DFT results

compound; system; method; remark; s contribution to the local spin moment in the PAW sphere [electrons]; p contribution to the atom's net spin in its projector augmented-wave (PAW) sphere [electrons]; on-site d spin population (PAW sphere) [electrons]
low-density non-crystalline InGaZnO4 (mass density 5.53 g/cm³); "In atom (neighbours O at 2.09, 2.09, 2.12, 2.13 and 2.30 Å; nearest metal Zn at 3.06 Å; 4.6 Å from the defect) at an O vacancy (charge +1; the missing O was bonded to 2 In, 1 Ga and 1 Zn; nearest metals Zn at 1.7 Å, Ga at 1.9 Å, In at 2.3 Å, In at 2.7 Å and Zn at 3.8 Å)"; r²SCAN; "a learned potential made the glass; this form is never the stable one in HSE06"; 0.002; 0.000; 0.000